Formula; System; Theory; Remark; Result
the aqueous cleavage of the W-O bond of WO2(OH)-OWO2OH (a cluster model of WO3) by oxalic acid; 3 further explicit waters, etchant at 1 mol/L, a path on which the metal first binds the new group; LC-ωPBE-D3(BJ)/SMD//B3LYP-D4; "this method missed its lab check; no saddle was found, so a constrained structure stands in for it; includes the metal's uptake of water; the metal may hold too few waters; forms with a further bridge, which can be much lower, were left out"; Gibbs energy of the second transition state relative to the separated reactants (W-O forms, 25 °C) -15.5 kJ/mol
the aqueous cleavage of the Ge-Si bond of Ge(SiH3)(OH)2-SiH3 (a cluster model of SiGe) by water; 2 further explicit waters, in pure water, direct path with no adduct; ωB97M-V/C-PCM//B3LYP-D4; "this method missed its lab check; in ωB97M-V/SMD it lies below a neighboring minimum, so is no barrier from that side"; Gibbs energy of the second transition state relative to the separated reactants (2 H transfers, 25 °C) 157.9 kJ/mol
attack by two HF(aq) on the SiN_x model cluster Si(NHSiH3)F2-NHSiH3 with rupture of the Si–N bond; extra explicit H2O: 3, etchant: 1 mol/L, preassociated, mechanism: associative; PBE0-D3(BJ)/SMD//B3LYP-D4; "this method missed its lab check; in ωB97M-V/SMD it lies below a neighboring minimum, so is no barrier from that side"; "Gibbs energy of the second transition state relative to the separated reactants (H transfer, 25 °C) 14.9 kJ/mol; Gibbs energy of the third transition state relative to the separated reactants (H transfer, 25 °C) 12.6 kJ/mol; Gibbs energy of the fourth transition state relative to the separated reactants (Si-O forms, 25 °C) 26.4 kJ/mol"
Zn–Te oxidation by Br2(aq) in ZnTe modeled as the Zn(OH)(H2O)2-TeH cluster; 3 extra explicit H2O, [etchant] = 1 M, multistep oxidation pathway; PBE0-D3(BJ)/SMD//B3LYP-D4; "this method missed its lab check; no saddle was found, so a constrained structure stands in for it; in ωB97M-V/SMD it lies below a neighboring minimum, so is no barrier from that side; includes the metal's uptake of water; the metal may hold too few waters"; "Gibbs energy of the second transition state relative to the separated reactants (Br-Br breaks, 25 °C) -96.2 kJ/mol; Gibbs energy of the third transition state relative to the separated reactants (Te-Br forms, 25 °C) -120.6 kJ/mol"
aqueous cleavage of the Si-H bond of SiH(NH2)2-H (a cluster model of hydrogen-rich nitride or polysilazane) by water; extra explicit H2O: 3, medium: pure water, mechanism: associative; DLPNO-CCSD(T)/CBS//B3LYP-D4 plus ωB97M-V/SMD solvation; "this method missed its lab check; in ωB97M-V/SMD it lies below a neighboring minimum, so is no barrier from that side"; Gibbs energy of the second transition state relative to the separated reactants (2 H transfers, 25 °C) 59.0 kJ/mol
HF2⁻-induced splitting of Si(OSiH3)(OH)2-OSiH3 (SiO2 model cluster) at its Si–O bond under aqueous conditions; associative pathway, 6 additional explicit waters, etchant concentration 1 mol/L; r²SCAN-D4/SMD//B3LYP-D4; "this method missed its lab check; in ωB97M-V/SMD it lies below a neighboring minimum, so is no barrier from that side"; Gibbs energy of the second transition state relative to the separated reactants (H transfer, 25 °C) 32.9 kJ/mol
aqueous HF/HCl etching of the B–O bond of B(OH)F-OSi(OH)3 (borosilicate glass cluster model); extra explicit H2O: 3, etchant: 1 mol/L, preassociated, mechanism: associative; ωB97M-V/SMD//B3LYP-D4; "this method missed its lab check; in ωB97M-V/SMD it lies below a neighboring minimum, so is no barrier from that side"; Gibbs energy of the second transition state relative to the separated reactants (H transfer, 25 °C) -3.5 kJ/mol
aqueous cleavage of the Zn-O bond of Zn(OH)(H2O)2-OSn(OH)3 (a cluster model of an oxide of In, Ga, Zn or Sn, such as IGZO or ITO) by H2O2 (keeping its O-O bond); 3 additional explicit H₂O, etchant at 1 mol L⁻¹, path starting with binding of the new group at the metal center; ωB97M-V/SMD//B3LYP-D4; "this method missed its lab check; in ωB97M-V/SMD it lies below a neighboring minimum, so is no barrier from that side; includes the metal's uptake of water; the metal may hold too few waters; forms with a further bridge, which can be much lower, were left out"; Gibbs energy of the second transition state relative to the separated reactants (H transfer, 25 °C) -96.9 kJ/mol
aqueous-phase scission of the silicon–germanium bond in Si(GeH3)(OH)2-GeH3 (a molecular model for SiGe) by the F⁻ ion; etchant at 1 mol/L, no additional explicit waters, associative path; LC-ωPBE-D3(BJ)/SMD//B3LYP-D4; "this method missed its lab check; in ωB97M-V/SMD it lies below a neighboring minimum, so is no barrier from that side; with so few waters the separated reactants lie too high, so the etchant seems too reactive"; Gibbs energy of the second transition state relative to the separated reactants (Si-Ge breaks, 25 °C) -34.1 kJ/mol
Zr silicate Zr-O scission by HF with H3O⁺ (aqueous, cluster model Zr(OH)3-OSi(OH)3); pathway with the new ligand coordinating to the metal first, 3 additional explicit waters, preformed etchant complex at 1 mol/L; ωB97M-V/C-PCM//B3LYP-D4; "this method missed its lab check; includes the metal's uptake of water; the metal may hold too few waters; forms with a further bridge, which can be much lower, were left out"; "Gibbs energy of the second transition state relative to the separated reactants (3 H transfers, 25 °C) -111.3 kJ/mol; Gibbs energy of the third transition state relative to the separated reactants (Zr-O breaks, 25 °C) -86.3 kJ/mol"
Si-Br bond cleavage in Si(SiH3)3-Br (cluster model of halogen-etched Si) by aqueous HF2⁻; cluster-continuum, 1 added explicit waters, etchant at 1 M, addition–elimination via an adduct; r²SCAN-D4/SMD//B3LYP-D4; "this method missed its lab check; no saddle was found, so a constrained structure stands in for it; with so few waters the separated reactants lie too high, so the etchant seems too reactive"; Gibbs energy of the second transition state relative to the separated reactants (Si-Br breaks, 25 °C) -3.4 kJ/mol
acid hydrolysis of the Si–N bond in the silicon nitride cluster model SiF3-NHSiF3 by H3O⁺ in aqueous solution; associative pathway, 3 additional explicit waters, etchant concentration 1 mol/L; ωB97M-V/SMD//B3LYP-D4; "this method missed its lab check; in ωB97M-V/SMD it lies below a neighboring minimum, so is no barrier from that side; probably too high, as the hydronium must stay beside the bond"; Gibbs energy of the second transition state relative to the separated reactants (H transfer, 25 °C) 37.2 kJ/mol
aqueous-phase scission of the molybdenum–oxygen bond in MoO2(OH)-OMoO2OH (a molecular model for MoO3) by the F⁻ ion; no further explicit waters, etchant at 1 mol/L, a path on which the metal first binds the new group; r²SCAN-D4/SMD//B3LYP-D4; "this method missed its lab check; the vibrations don't confirm a saddle; includes the metal's uptake of water; the metal may hold too few waters; with so few waters the separated reactants lie too high, so the etchant seems too reactive; forms with a further bridge, which can be much lower, were left out"; Gibbs energy of the second transition state relative to the separated reactants (Mo-O breaks, 25 °C) -97.1 kJ/mol
the aqueous cleavage of the Si-N bond of Si(OH)3-NHSi(NH2)3 (a cluster model of silicon nitride) by H3PO4; 3 further explicit waters, etchant at 1 mol/L, associative path; ωB97M-V/C-PCM//B3LYP-D4; "this method missed its lab check; in ωB97M-V/SMD it lies below a neighboring minimum, so is no barrier from that side"; Gibbs energy of the second transition state relative to the separated reactants (Si-N breaks, 25 °C) -7.7 kJ/mol
the aqueous cleavage of the In-P bond of In(OH)2(H2O)-PH2 (a cluster model of InP) by acid hydrolysis with H3O⁺; no further explicit waters, etchant at 1 mol/L, hydrolysis; ωB97M-V/SMD//B3LYP-D4; "this method missed its lab check; in ωB97M-V/SMD it lies below a neighboring minimum, so is no barrier from that side; includes the metal's uptake of water; the metal may hold too few waters; with so few waters the separated reactants lie too high, so the etchant seems too reactive"; Gibbs energy of the second transition state relative to the separated reactants (In-P breaks, 25 °C) -26.7 kJ/mol
the aqueous cleavage of the Si-N bond of Si(OSiH3)2(NH2)-NHSiH3 (a cluster model of silicon oxynitride) by H2F3⁻; 3 further explicit waters, etchant at 1 mol/L, associative path; LC-ωPBE-D3(BJ)/SMD//B3LYP-D4; "this method missed its lab check; in ωB97M-V/SMD it lies below a neighboring minimum, so is no barrier from that side"; Gibbs energy of the second transition state relative to the separated reactants (H transfer, 25 °C) -15.9 kJ/mol
the aqueous cleavage of the Si-O bond of Si(OSiH3)2F-OSiH3 (a cluster model of SiO2) by NH2OH (by its O); 3 further explicit waters, etchant at 1 mol/L, associative path; LC-ωPBE-D3(BJ)/SMD//B3LYP-D4; "this method missed its lab check; in ωB97M-V/SMD it lies below a neighboring minimum, so is no barrier from that side"; "Gibbs energy of the second transition state relative to the separated reactants (H transfer, 25 °C) 67.8 kJ/mol; Gibbs energy of the third transition state relative to the separated reactants (Si-O breaks, 25 °C) 76.0 kJ/mol"
OH⁻(aq) with N(CH3)4⁺(aq) cleaving the Si-Si bond of SiH-Si at a corner of a ten-atom silicon cluster capped with H modelling a (111) surface; extra explicit H2O: 3, etchant: 1 mol/L, preassociated, mechanism: associative; ωB97M-V/SMD//B3LYP-D4; "this method missed its lab check; no saddle was found, so a constrained structure stands in for it"; Gibbs energy of the second transition state relative to the separated reactants (Si-Si breaks, 25 °C) 31.5 kJ/mol
NH3-promoted Si–N hydrolysis of the silicon nitride model cluster Si(NH2)F2-N(SiH3)2 in water; associative pathway, 3 additional explicit waters, etchant concentration 1 mol/L; r²SCAN-D4/SMD//B3LYP-D4; "this method missed its lab check; in ωB97M-V/SMD it lies below a neighboring minimum, so is no barrier from that side"; "Gibbs energy of the second transition state relative to the separated reactants (2 H transfers, 25 °C) 7.8 kJ/mol; Gibbs energy of the fifth transition state relative to the separated reactants (H transfer, 25 °C) -35.4 kJ/mol"
Ge-Ge bond oxidation of GeH2(OH)-GeH3 (germanium cluster model) by peracetic acid with HF in aqueous solution; 1 mol dm⁻³ preassociated etchant, 3 further water molecules treated explicitly, oxidation in more than one elementary step; ωB97M-V/C-PCM//B3LYP-D4; "this method missed its lab check; probably too high, as this functional overestimates saddles with a long O-O bond"; Gibbs energy of the second transition state relative to the separated reactants (Ge-O forms, Ge-Ge breaks, O-O breaks and 2 H transfers, 25 °C) 109.6 kJ/mol
HCl-mediated aqueous cleavage of the Hf-O bond, doped/mixed HfO2 cluster model Hf(OH)3-OZr(OH)3; pathway with the new ligand coordinating to the metal first, 3 additional explicit waters, preformed etchant complex at 1 mol/L; r²SCAN-D4/SMD//B3LYP-D4; "this method missed its lab check; includes the metal's uptake of water; the metal may hold too few waters; forms with a further bridge, which can be much lower, were left out"; Gibbs energy of the second transition state relative to the separated reactants (Hf-O breaks, 25 °C) -67.2 kJ/mol
H3PO4-assisted hydrolysis of the Ge–Ge bond in the germanium cluster model Ge(GeH3)2(OH)-GeH3 in aqueous solution; 3 additional explicit water molecules, 1 M etchant, direct pathway without adduct formation; LC-ωPBE-D3(BJ)/SMD//B3LYP-D4; "this method missed its lab check; in ωB97M-V/SMD it lies below a neighboring minimum, so is no barrier from that side"; Gibbs energy of the second transition state relative to the separated reactants (3 H transfers, 25 °C) 147.8 kJ/mol
scission of the Si-N bond of SiH(OH)2-NHSiH3 (a Si3N4 model cluster) by H2F3⁻ in aqueous solution; associative pathway, 3 additional explicit waters, etchant concentration 1 mol/L; LC-ωPBE-D3(BJ)/SMD//B3LYP-D4; "this method missed its lab check; in ωB97M-V/SMD it lies below a neighboring minimum, so is no barrier from that side"; Gibbs energy of the second transition state relative to the separated reactants (Si-N breaks, 25 °C) -3.2 kJ/mol
aqueous SiH(GeH3)2-OH + HF + H3O⁺ reaction (Si–O cleavage, SiGe cluster model); extra explicit H2O: 3, etchant: 1 mol/L, preassociated, mechanism: associative; ωB97M-V/SMD//B3LYP-D4; "this method missed its lab check; no saddle was found, so a constrained structure stands in for it"; Gibbs energy of the second transition state relative to the separated reactants (Si-O breaks, 25 °C) 12.1 kJ/mol
the aqueous cleavage of the B-O bond of BF2-OSi(OH)3 (a cluster model of borosilicate glass) by H3PO4; 3 further explicit waters, etchant at 1 mol/L, associative path; LC-ωPBE-D3(BJ)/SMD//B3LYP-D4; "this method missed its lab check; no saddle was found, so a constrained structure stands in for it"; Gibbs energy of the second transition state relative to the separated reactants (B-O breaks and H transfer, 25 °C) 45.8 kJ/mol
Si–Si bond scission by OH⁻ in water for the silicon model cluster SiH(SiH3)2–SiH3; associative pathway, 3 additional explicit waters, etchant concentration 1 mol/L; LC-ωPBE-D3(BJ)/SMD//B3LYP-D4; this method missed its lab check; Gibbs energy of the second transition state relative to the separated reactants (Si-Si breaks, 25 °C) 75.2 kJ/mol
HF2⁻-induced splitting of Ge(OGeH3)2(OH)-OGeH3 (GeO2 model cluster) at its Ge–O bond under aqueous conditions; associative pathway, 3 additional explicit waters, etchant concentration 1 mol/L; PBE0-D3(BJ)/SMD//B3LYP-D4; "this method missed its lab check; the vibrations don't confirm a saddle"; Gibbs energy of the second transition state relative to the separated reactants (H transfer, 25 °C) 26.6 kJ/mol